compound & space group & system & functional & remark & result \\
\hline
La$_{8}$P$_{3}$NTe$_{4}$ & R-3m & - & HISS & - & density of states within about 0.4 eV of the Fermi level 0.313 states/eV per atom \\
PdNa$_{2}$Cl$_{6}$ & R-3 & - & DFT (LDA) & - & electron effective mass 1.81 m_e \\
InSc$_{4}$Se$_{6}$ & P2$_{1}$/m & zinc-on-indium substitution, 1 out of 4 & r²SCAN+rVV10 & - & density of states within about 0.4 eV of the Fermi level 0.334 states/eV per atom \\
CoLaBC & P4/nmm & - & DFT-PBEsol & - & magnetic moment 0.11 μB/atom \\
Ti5Al2C2N & R-3m & neutral Al vacancy, 40-atom cell & DFT-PBEsol & - & density of states within about 0.4 eV of the Fermi level 0.470 states/eV per atom \\
Mo$_{3}$Hf$_{2}$Ge$_{4}$ & P2$_{1}$/c & - & DFT-PBEsol & without LO-TO splitting & highest zone-center phonon 309 cm-1 \\
Nb$_{4}$Ta(001) slab & I4/m & 9.8 Å slab & HSE12s & - & work function 3.52 eV \\
WAlO4 & Cmmm & (010) surface, 10.0 Å film & DFT-HSE06 & doubtful & work function 5.31 eV \\
Mo$_{2}$TaS$_{6}$ & - & 2D sheet & MS-PBEl & - & work function 5.80 eV \\
Y3Zn2Al7 & R-3m & neutral Y vacancy (20-fold site), 48-atom cell, from the pure elements & DFT-r2SCAN & - & formation energy 2.70 eV \\
Ag$_{2}$MgSiS$_{4}$ & Fmm2 & - & DFT-PBEsol & - & volume 21.1 Å³/atom \\
Ba$_{8}$As$_{4}$SeS & F-43m & - & PBEsol+D3(BJ) & - & electron effective mass 0.43 m_e \\
Bi$_{4}$AuAg$_{3}$Cs$_{8}$ & C2/m & - & DFT-r2SCAN & - & electron effective mass 0.22 m_e \\
Al$_{3}$RuNb$_{2}$ & P6$_{3}$/mmc & - & DFT (LDA) & - & volume 15.0 Å³/atom \\
Cd$_{2}$Tl$_{3}$I$_{7}$(010) slab & Pbam & 14.7 Å slab & DFT-PBEsol & - & surface energy 0.10 J/m2 \\
ZrFeBr$_{6}$ & C2/m & chromium-on-iron substitution, 1 out of 4 & r²SCAN0 & doubtful & computed widest gap near the Fermi level 1.910 eV \\
AgAu$_{4}$Pt & Cmc2$_{1}$ & - & DFT-PBEsol & - & lowest optical phonon at the zone centre (negative if imaginary) 35.80 cm⁻¹ \\
YMg$_{2}$As$_{2}$ & P-3m1 & - & PET-MAD-S 1.6 (machine-learned potential) & - & elastic constant C44 43.34 GPa; Poisson's ratio (Hill average) 0.264; longitudinal speed of sound in a polycrystal 5.102 km/s; transverse speed of sound in a polycrystal 2.889 km/s; elastic Debye temperature 339.3 K \\
MgPtAgGa & F-43m & - & DFT-PBEsol & - & lowest optical phonon at the zone centre (negative if imaginary) 88.03 cm⁻¹ \\
ScYAs(100) slab & P4/nmm & 6.1 Å slab & DFT-HSE06 & doubtful: it includes the strain energy of another functional's geometry & surface energy 1.24 J/m2 \\
InRuZr$_{6}$(10-10) slab & R-3 & 11.7 Å slab & DFT-r2SCAN & - & mean distance to the nearest neighbour 2.746 Å; distance between the film's outermost nuclei 10.48 Å; shortest distance between two atoms 2.515 Å \\
NiBa$_{2}$Te$_{4}$O$_{10}$Cl$_{2}$ & P-1 & nitrogen-on-oxygen substitution (site 5 of 5), 1 out of 20 & BEEF-vdW & doubtful: the moment doesn't fit the electron count, so bands are partly filled on this k-mesh & net spin moment of the cell 1.994 μB; largest spin moment on one atom 1.506 μB \\
HfSnS2 & R-3m & (11-20) surface, 13.9 Å film & DFT-PBEsol & - & density of states within about 0.2 eV of the Fermi level 0.435 states/eV per atom \\
Ti2C & I41/amd & Au substituting for Ti, 1 in 16 & DFT-PBEsol & - & lattice constant a 6.039 Å; lattice constant c 8.526 Å; mean distance from the doped site to its 3 nearest neighbours 2.367 Å; change in volume per atom -0.460 % \\
MgSrH$_{4}$(010) slab & Cmc2$_{1}$ & 6.6 Å slab & DFT-PBEsol & - & ionization potential 5.13 eV \\
Zr4NiCu & I422 & Hf substituting for Zr, 1 in 16 & r²SCAN+SOC & doubtful: it includes the strain energy of another functional's geometry & substitution energy 0.01 eV \\
GeSi$_{7}$ & P-4m2 & neutral missing germanium atom, calculated in a cell of 64 atoms & DFT-r2SCAN & doubtful & net spin moment of the cell 0.250 μB; largest spin moment on one atom 0.021 μB \\
Sr3Ga2O6 & I4/mmm & - & SevenNet-l3i5 (machine-learned potential) & - & bulk modulus 109 GPa \\
CsBr$_{3}$ & R-3m & sulfur-on-bromine substitution (2-fold site), 1 out of 24 & DFT-r2SCAN & - & net spin moment of the cell 1 μB; largest spin moment on one atom 0.538 μB \\
Sc3PdO & Cmcm & - & DFT-PBEsol & - & computed band gap 0.00 eV \\
NiY$_{2}$F$_{8}$(110) slab & C2/m & 5.5 Å slab & HSE03 & - & ionization potential 7.72 eV \\
TiHfGe(001) slab & I4/mmm & 7.4 Å slab & MACE-MPA-0 (machine-learned potential) & - & surface energy 1.71 J/m2 \\